Calculated properties

compound	system	functional	remark	local s spin magnetization inside the PAW sphere [electrons]	p-orbital spin population in the atom's PAW sphere [electrons]	net spin of d character in the atom's projector augmented-wave sphere [electrons]
InGaZnO4 (amorphous, low density, 5.24 g/cm³)	In atom (neighbours O at 2.08, 2.12, 2.16, 2.16 and 2.22 Å; nearest metal Ga at 2.89 Å; 4.59 Å from the defect) at an O vacancy (charge +1; the missing O was bonded to 1 In and 2 Zn; nearest metals Zn at 2.0 Å, In at 2.2 Å, Zn at 2.9 Å, Ga at 3.1 Å and Ga at 3.3 Å)	HSE06 on r2SCAN geometries	a learned potential made the glass; it may ionize in a larger cell; this form is never the stable one in HSE06	0.020	0.005	0.000